First-principles data

Crystal & Symmetry & System & Method & Result \\
\hline
RuFe₂ZnC & P4/mmm & at 15 GPa & PBEsol+DMFT & largest lasting magnetic moment of any d shell in the paramagnetic regime 1.177 μ_B; maximum short-time (τ = 0) d-shell moment 1.975 μ_B; mass enhancement factor 3.121 \\
Mg₂RhAl₃ & R3̄m & at 10 GPa & PBEsol+DMFT & largest lasting magnetic moment of any d shell in the paramagnetic regime 0.000 μ_B; maximum short-time (τ = 0) d-shell moment 1.026 μ_B; mass enhancement factor 1.017 \\
CuGeF₄ & C2/c & - & PBEsol+DMFT & largest lasting magnetic moment of any d shell in the paramagnetic regime 0.974 μ_B; maximum short-time (τ = 0) d-shell moment 0.991 μ_B \\
V3Al & P63/mmc & - & PBEsol+DMFT & largest lasting magnetic moment of any d shell in the paramagnetic regime 0.439 μ_B; maximum short-time (τ = 0) d-shell moment 1.932 μ_B; mass enhancement factor 1.442 \\